[MS2] GeO2 (Pa-3) (remark: doubtful: it includes the strain energy of another functional's geometry): energy relative to the rutile phase = 213.4 meV atom⁻¹